Computed values

Co in P6₃/mmc (biaxial tension, εxx = εyy, σzz = 0, z ⊥ (0001)) was studied in DFT (PBEsol), where its smallest elastic wave modulus when biaxially strained by 10% equals 3.7 GPa. Within DFT (r2SCAN), GaP in F4̄3m (shear plane (111), shear direction [112̄], remaining stresses zero) is found to have a minimum eigenvalue of the acoustic tensor at 31.5% shear strain of 6.2 GPa. Within DFT (r2SCAN), ZrB₂ in P6/mmm (AlB₂ structure, under uniaxial tensile stress along [21̄1̄0]) (remark: past the first instability in r2SCAN) is found to have a minimum eigenvalue of the acoustic tensor at 12.5% tensile strain of -183.8 GPa and a minimum eigenvalue of the acoustic tensor at 20% tensile strain of -2013.9 GPa. NiSi in Pnma (MnP-type (b shortest, c longest axis), in volumetric tension) was studied in DFT (r2SCAN), where its lowest acoustic tensor eigenvalue ρv² at 6% average linear strain equals 36.6 GPa. Within DFT (r2SCAN), Ru in P6₃/mmc (shear plane (0001), shear direction [21̄1̄0], remaining stresses zero) is found to have a minimum eigenvalue of the acoustic tensor at 7% shear strain of 149.4 GPa. TaN in P6̄2m (ε polymorph, slip plane (011̄0), shear direction [0001], all other stresses zero) was studied in DFT (r2SCAN), where its minimum eigenvalue of the acoustic tensor at 14% shear strain equals 126.1 GPa and its minimum eigenvalue of the acoustic tensor at 17.5% shear strain equals 87.0 GPa. Al in Fm3̄m (uniaxial tension along [111] superimposed on a constant hydrostatic pressure of 8 GPa, other stress components relaxed, stress and strain relative to the hydrostatic state) was studied in DFT (r2SCAN) (remark: past the first instability in r2SCAN), where its minimum eigenvalue of the acoustic tensor at 17.5% tensile strain equals 4.2 GPa. Ga2O3 in C2/m (β-gallia-type structure, axes b < c < a, β = 104°, in uniaxial strain normal to (010), lateral lattice held) was studied in DFT (r2SCAN), where its minimum eigenvalue of the acoustic tensor at 6% tensile strain equals 2.1 GPa. Within DFT (r2SCAN), Mo₅Si₃ in I4/mcm (W₅Si₃ structure, under uniaxial tensile stress along [110]) is found to have a minimum eigenvalue of the acoustic tensor at 10% tensile strain of 43.1 GPa. SiO₂ in P3₁21 (α-quartz structure, uniaxial tension along [21̄1̄0], all other stress components relaxed) was studied in DFT (r2SCAN) (remark: past the first instability in r2SCAN), where its minimum eigenvalue of the acoustic tensor at 30% tensile strain equals 15.0 GPa and its minimum eigenvalue of the acoustic tensor at 32.5% tensile strain equals 16.4 GPa. Within DFT (PBEsol), Ni₃Al in Pm3̄m (L12, (111)[1̄1̄2] shear, remaining stress components relaxed to zero) (remark: past the first instability in PBEsol) is found to have a minimum eigenvalue of the acoustic tensor at 17.5% shear strain of -10.2 GPa, a minimum eigenvalue of the acoustic tensor at 21% shear strain of -19.0 GPa and a minimum eigenvalue of the acoustic tensor at 24.5% shear strain of -25.7 GPa. Within DFT (r2SCAN), NiAl in Pm3̄m ([001] shear on (110) at fixed hydrostatic p = 4 GPa, other σij relaxed, σ and ε taken with respect to the unsheared state at p) is found to have a minimum eigenvalue of the acoustic tensor at 14% shear strain of 18.6 GPa and a minimum eigenvalue of the acoustic tensor at 17.5% shear strain of 5.1 GPa. InP in P6₃mc (WZ, [101̄0] tension, other σij = 0) was studied in DFT (r2SCAN), where its minimum eigenvalue of the acoustic tensor at 17.5% tensile strain equals 10.3 GPa. CuBe in Pm3̄m ([111] tensile deformation with full transverse and shear relaxation) was studied in DFT (r2SCAN) (remark: past the first instability in r2SCAN), where its minimum eigenvalue of the acoustic tensor at 12.5% tensile strain equals 7.3 GPa and its minimum eigenvalue of the acoustic tensor at 20% tensile strain equals -10.6 GPa. TiO2 in P42/mnm (rutile-type structure, in shear on (001) along [010], other stresses relaxed) was studied in DFT (r2SCAN) (remark: past the first instability in r2SCAN), where its minimum eigenvalue of the acoustic tensor at 3.5% shear strain equals 45.6 GPa, its minimum eigenvalue of the acoustic tensor at 7% shear strain equals 45.3 GPa, its minimum eigenvalue of the acoustic tensor at 14% shear strain equals 47.6 GPa, its minimum eigenvalue of the acoustic tensor at 21% shear strain equals 51.9 GPa and its minimum eigenvalue of the acoustic tensor at 31.5% shear strain equals 6.4 GPa. Within DFT (r2SCAN), Rh in Fm3̄m (uniaxial deformation normal to the (110) planes, Poisson effect suppressed) (remark: run without spin, though a magnetic state lies lower at the highest stress) is found to have a minimum eigenvalue of the acoustic tensor at 6% tensile strain of 72.1 GPa and a minimum eigenvalue of the acoustic tensor at 9% tensile strain of 32.8 GPa.